Compound; Symmetry; Theory; n(E ⊥ c) at 589 nm; Refractive index nc at 589 nm
Cu2MgS8Sn3; R-3m; r²SCAN shifted to the HSE06 gap; 3.32; 3.36